First-principles data

| compound | symmetry | system | theory | result | experimental value |
|---|---|---|---|---|---|
| Cd3S2Se | R3m, #160 | - | LDA | energy of formation -0.62 eV per atom | - |
| Ni2NbGe2 | I4/mmm | - | HSE06 | density of states within about 0.2 eV of the Fermi level 0.298 states/eV per atom | - |
| zinc-blende beryllium telluride | - | +1.6% biaxial strain parallel to (111) | B3PW91 | calculated band gap 3.05 eV | unstrained BeTe (F-43m): band gap 2.8 eV (indirect) |
| barium manganese tungsten oxide (BaMnWO6) | P312, #149 | - | PBEsol+SOC | net moment 0.33 μB per atom | - |
| mercury manganese sulfide (HgMn6S7) | I-4m2, #119 | - | MACE-MPA-0 (machine-learned potential) | lowest optical phonon at the zone centre (negative if imaginary) 25.45 cm⁻¹ | - |
| Ir2RbCs3Cl2Br10 | Pmm2, #25 | at p = 2 GPa | r²SCAN | lattice constant a 7.178 Å; lattice constant b 7.198 Å; lattice constant c 10.35 Å; density 5.400 g/cm³; mean distance to the nearest neighbour 2.698 Å; shortest distance from Cs to its first shell of neighbours 3.592 Å | - |
| Hf4BP3 | Pm-3m, #221 | at p = 4.5 GPa | PBEsol | density of states within about 0.2 eV of the Fermi level 0.350 states/eV per atom | - |
| CO2 | Cmce | - | rev-vdW-DF2 | onset of strong absorption (10 per μm) 7.658 eV; reflectance at 589 nm 5.122 %; refractive index at 589 nm 1.585; extinction coefficient at 589 nm 0.000; refractive index at 193 nm 1.928; extinction coefficient at 193 nm 0.000 | CO2 (solid, Pa-3): refractive index 1.41 (at 589 nm) |